{"compound": "B4HfTi", "space_group": "No. 191", "system": "under uniaxial strain of +3.6% in the [0001] direction, other dimensions fixed", "method": "r2SCAN", "remark": "without LO-TO splitting", "highest zone-center phonon [cm-1]": 861}